* gas-phase reaction WMeCl5 → WCl5 + Me: a collision-limit estimate on ωB97M-V//PBE0-D3(BJ) (remark: not checked against measurements; spin-orbit coupling is treated only roughly) log10 of the upper-bound first-order rate constant (s⁻¹) in the high-pressure limit at 200 °C 8.6, log10 of the upper-bound first-order rate constant (s⁻¹) in the high-pressure limit at 300 °C 10.2, log10 of the upper-bound first-order rate constant (s⁻¹) in the high-pressure limit at 400 °C 11.3
* Σ29 (520)[001] symmetric tilt grain boundary in CsCl-type RhAl: r2SCAN largest interstitial void radius, measured to the nearest nucleus 2.22 angstrom